Simulation summary

| crystal | case | method | isotropic hyperfine parameter a for ¹¹B [MHz] | ¹¹B anisotropic hyperfine constant b (A∥ = a + 2b) [MHz] | e²qQ/h for ¹¹B [MHz] | spin density integrated over the atom's Voronoi cell [electrons] |
|---|---|---|---|---|---|---|
| hexagonal boron nitride | nitrogen–boron divacancy, at the measured lattice, charge -1, spin 1/2, about C2v symmetry, nucleus: B with 3 N at 1.43 to 1.45 Å, 3.78 Å from the atom with the most spin, mean of 2 alike | PBEsol on HSE06 geometries | 2.28 | 0.54 | 3.42 | 0.002 |